Calculated properties

vanadium(III) nitride [P-6m2], Cl_i diffusion, resting configuration: Cl substituting for N, displaced N atom pushed off its site, minimum-diffusivity direction within the (001) plane | PBEsol + harmonic transition-state theory on rescaled r²SCAN geometries and vibrations (remark: not checked against measurements; the lowest interstitial has a host atom off its site, which may take a high barrier to reach; in the undisturbed crystal it would dissolve less, bind to vacancies much more strongly and perhaps move faster; the small cell strains the interstitial, raising its energy; the small cell strains the saddle, raising its energy; one saddle of the network is mostly a move of host atoms, with an assumed prefactor; a lower path may have been missed; most of the impurity would be trapped at vacancies, so a measured diffusivity would be lower) | log10 of the diffusivity in m²/s (100 °C): -74.5 | log10 of the diffusivity in m²/s (400 °C): -44.2 | log10 of the diffusivity in m²/s (800 °C): -30.2 | activation energy of diffusion (Arrhenius slope at 400 °C): 5.03 eV | log10 of the diffusion prefactor D0 in m²/s (400 °C): -6.5
rearranged form of fluorinated monoclinic HfO2(-111), with F, after adsorbing 6.1 HF per nm², removal of one surface atom as H2O(g), 1.31 nm² cell | rev-vdW-DF2//r²SCAN+rVV10 (remark: not checked against measurements; a rebuilt layer, which a real surface needn't reach; an upper bound) | removal energy (at the easiest site found, with any ligands taken from the surface): 1.22 eV
chlorine-passivated Si0.5Ge0.5(100)-2×1 surface (one Cl on each dimer atom), C atom (in C2H4; bonded to 2 H and C, and to Si of the surface) of reacted C2H4 (inserted into a surface Ge-Si bond), surface concentration Γ = 0.82 nm⁻² | r²SCAN on r²SCAN+rVV10 geometries (remark: one random arrangement of the alloy; other products may be lower) | Bader charge of C (ground state): -0.68 e | Bader charge of C (with the core hole, counting its charge): -1.39 e | adsorbate's gain of Bader electrons with the core hole (which overstates the charge transfer): 0.45
nonpolar orthorhombic Pbcn polymorph of Hf0.5Zr0.5O2 at cation fractions of 3.12% Ba and 3.12% W, cell and ions relaxed to zero stress, single Hf15Zr15BaWO64 SQS cell | HSE06 on r²SCAN+rVV10 geometries (remark: not checked against measurements) | calculated band gap (counting any defect levels): 4.4 eV
the reaction SiH3CH3* → SiH2CH3* + H* on Si-terminated MnP-type RhSi(011) (axes b < a < c) precovered with 4.4 CH2CHCH2 per nm², 1.58 nm² cell | RPBE//rev-vdW-DF2 (remark: not checked against measurements) | reaction energy (each species adsorbed separately): 0.48 eV
single adatom of Ta at a step of type A (square microfacet) on Re(0001) | DFT (PBEsol) | energy at the step's foot relative to the terrace: -1.301 eV
gaseous MoCl5(NH2), name: amidopentachloromolybdenum | binary-encounter-Bethe (BEB) theory on G0W0 levels//ωB97X-D3(BJ) (remark: not checked against measurements) | electron-impact ionization rate coefficient (Maxwellian electrons, kT = 2 eV): 5.7e-16 m³/s | electron-impact ionization rate coefficient (Maxwellian electrons, kT = 3 eV): 5.2e-15 m³/s | electron-impact ionization rate coefficient (Maxwellian electrons, kT = 5 eV): 3.6e-14 m³/s | electron-impact ionization rate coefficient (Maxwellian electrons, kT = 10 eV): 1.8e-13 m³/s
breaking of the Si–N bond by two molecules of aqueous HF in a Si(NHSiH3)(NH2)2-NH2 cluster representing silicon nitride, microsolvated by 3 additional H2O, c(preassociated etchant) = 1 mol/L, associative path | ωB97M-V/SMD//B3LYP-D4 (remark: this method missed its lab check) | electronic energy of the third transition state relative to the separated reactants (Si-O forms and H transfer): -126.3 kJ/mol | electronic energy of the fourth intermediate relative to the separated reactants (adduct): -146.0 kJ/mol | electronic energy of the fifth intermediate relative to the separated reactants (adduct): -141.2 kJ/mol | electronic energy of the fourth transition state relative to the separated reactants (H transfer): -121.6 kJ/mol | electronic energy of the sixth intermediate relative to the separated reactants (adduct): -212.7 kJ/mol | electronic energy of the fifth transition state relative to the separated reactants (Si-N breaks): -167.8 kJ/mol